Calculated properties

AuIn3N4Sr4 in I4mm, -1.5% (001) biaxial strain by r2SCAN meta-GGA -> lattice strain Δd/d_0 of the (001) planes 0.873 %
CoPtTi6 in I4/mmm, +1% (001) biaxial strain by r2SCAN meta-GGA -> lattice strain Δd/d_0 of the (001) planes -1.166 %
HgO6Ta2 in P42/mnm, +1.5% (001) biaxial strain by HSE06 hybrid DFT -> lattice strain Δd/d_0 of the (001) planes -1.381 %
HfTiRh6 in P4/mmm, -1.2% biaxial strain in the (001) plane by r2SCAN meta-GGA -> lattice strain Δd/d_0 of the (001) planes 1.220 %
AgB2CuSe4 in I-4, +1% (001) biaxial strain by HSE06 hybrid DFT -> lattice strain Δd/d_0 of the (001) planes -1.312 %
Al4LuNb2 in I4/mmm, +3% (001) biaxial strain by r2SCAN meta-GGA -> lattice strain Δd/d_0 of the (001) planes -2.126 %
FeMgSc2 in P4/mmm, -2% (001) biaxial strain by r2SCAN meta-GGA -> lattice strain Δd/d_0 of the (001) planes 2.241 %
Cu4MnS5 in I-4, +1% (001) biaxial strain by DFT (PBEsol) -> lattice strain Δd/d_0 of the (001) planes -1.414 %
chalcopyrite magnesium germanium phosphide, +1% (001) biaxial strain by HSE06 hybrid DFT -> lattice strain Δd/d_0 of the (001) planes -1.358 %
ordered V3Al0.5Ga0.5 in P-4m2, -1.5% (001) biaxial strain by DFT (PBEsol) -> lattice strain Δd/d_0 of the (001) planes 3.113 %
Fe4STe3 in P4mm, +1.5% biaxial strain in the (001) plane by rev-vdW-DF2 -> lattice strain Δd/d_0 of the (001) planes -1.077 %
Co2B (dicobalt boride) in I4/mcm, -1.2% (001) biaxial strain by DFT (PBEsol) -> lattice strain Δd/d_0 of the (001) planes 1.384 %
AlNbW6 in P4/mmm, +1.6% (001) biaxial strain by r2SCAN meta-GGA -> lattice strain Δd/d_0 of the (001) planes -1.669 %
Nb5V2 in I4/mmm, -2.4% (001) biaxial strain by r2SCAN meta-GGA -> lattice strain Δd/d_0 of the (001) planes 2.616 %
HfNi3P4PdTi2 in Pm, +2% (001) biaxial strain by r2SCAN meta-GGA -> lattice strain Δd/d_0 of the (001) planes -1.457 %
Ag2O4Sc in I41/a, -1% (001) biaxial strain by r2SCAN meta-GGA -> lattice strain Δd/d_0 of the (001) planes 0.863 %